Calculated properties

Q: What does PBEsol give for Li substituting for Mg in CaMg2Bi2 (space group P-3m1) (1 in 12)?
A: The substitution energy is 0.05 eV.

Q: What does TPSS give for a tin substitutional on aluminum (site 1 of 2) in Hg₃Al₂S₆ (space group No. 146) (substituted fraction x = 1/6) (remark: doubtful: it includes the strain energy of another functional's geometry)?
A: The substitution energy is 2.25 eV.

Task: estimate the MACE-MPA-0 (machine-learned potential) result for an yttrium substitutional on hafnium (4-fold site) in Hf₃Ge₂ (space group No. 127) (substituted fraction x = 1/18).
Answer: substitution energy 0.54 eV

Q: What does PBEsol give for a tungsten substitutional on niobium in Ti₂NbN₃ (space group No. 139) (substituted fraction x = 1/5)?
A: The substitution energy is 2.15 eV.

Task: estimate the PBE result for a tin substitutional on antimony in skutterudite FeSb₃ (substituted fraction x = 1/24) (remark: doubtful: it includes the strain energy of another functional's geometry).
Answer: substitution energy 0.40 eV

Task: estimate the PET-OMat-S (machine-learned potential) result for a niobium substitutional on titanium in ordered Hf₁.₅Ti₀.₅N (space group No. 9) (substituted fraction x = 1/6).
Answer: substitution energy 0.44 eV

Q: What does PET-OMAD-S (machine-learned potential) give for an aluminum substitutional on indium in ordered Sc₀.₇₅In₀.₂₅N (space group No. 12) (substituted fraction x = 1/6)?
A: The substitution energy is -2.54 eV.

Q: What does PET-OMat-S (machine-learned potential) give for a gallium substitutional on silicon (next to 4 Pt, 3 Ti and 2 Zr) in ordered Zr₀.₅Ti₀.₅PtSi (space group No. 31) (substituted fraction x = 1/8)?
A: The substitution energy is 0.73 eV.

Task: estimate the PBE result for a carbon substitutional on boron in AlB2-type YB₂ (-1% biaxial strain in the (0001) plane, 1/16 doping).
Answer: substitution energy 0.50 eV

Task: estimate the r2SCAN result for a bismuth substitutional on magnesium in ordered Mg₀.₂₅Zn₀.₇₅O (space group No. 156) (substituted fraction x = 1/4).
Answer: substitution energy 6.36 eV

Task: estimate the PBEsol result for Pb substituting for Ba in cubic BaF2 (space group Fm-3m) (1 in 8).
Answer: substitution energy 4.71 eV

Task: estimate the PBEsol+D3 result for a boron substitutional on silicon in stishovite (SiO₂) (space group No. 136) (substituted fraction x = 1/8) (remark: doubtful: it includes the strain energy of another functional's geometry).
Answer: substitution energy 5.02 eV

Q: What does PBEsol give for Ga substituting for Si (next to 2 Si and 2 Sn) in Si2GeSn (space group Pmm2) (under -2.4% of biaxial strain in the (001) plane ({001} on the underlying tetragonal axes), 1 in 16) (remark: doubtful: it includes the strain energy of another functional's geometry)?
A: The substitution energy is 0.06 eV.

Q: What does PBEsol give for a copper substitutional on silver in NaAg₂ (space group No. 191) (substituted fraction x = 1/18)?
A: The substitution energy is 0.54 eV.

Task: estimate the r2SCAN+rVV10 result for an aluminum substitutional on tin in ordered Sn₀.₁₂₅Si₀.₃₇₅Ge₀.₅ (space group No. 215) (substituted fraction x = 1/4) (remark: doubtful).
Answer: substitution energy -0.04 eV

Q: What does PET-OMat-S+D3(BJ) (machine-learned potential) give for Sn substituting for In in InGaMgO4 (space group R3m) (1 in 4)?
A: The substitution energy is 0.77 eV.